Computed values

With HSE06, we obtain for AuAg2Cs3Cl6 [No. 12] (remark: without LO-TO splitting) a highest Γ-point phonon frequency of 338 cm-1.
With PBEsol, we obtain for MgZnO2 [C222] (remark: without LO-TO splitting) a highest Γ-point phonon frequency of 581 cm-1.
With PBEsol, we obtain for MoZr2TiN4 [Pmm2] (remark: without LO-TO splitting) a highest Γ-point phonon frequency of 580 cm-1.
With PBEsol, we obtain for SnInAg2Sb2 [No. 160] (remark: without LO-TO splitting) a highest Γ-point phonon frequency of 135 cm-1.